HSE06 ΔSCF on r2SCAN+rVV10 geometries run on AlN(0001) with three NH₂ and one NH₃ per four outermost Al atoms, one on each, surface N atom (bonded to 3 H and Al; donating an H bond to F, donating 2 H bonds to N; level with the adsorbate-free surface's top heavy atom) beside reacted XeF2 (split into Xe (with no bond to the surface), F (with no bond to the surface) and F (on Al)), coverage 1.00 per nm² (remark: its lab check passed, but had no case like this; the slab has an unscreened polarization field; the slab's own field lowers the top's lines by roughly 0.55 eV against the substrate's; other products may be lower) finished: N 1s core ionization energy (relative to the vacuum level of the surface with no adsorbate, calibrated using one experimental peak) = 404.10 eV, N 1s binding energy shift relative to the substrate peak = 3.34 eV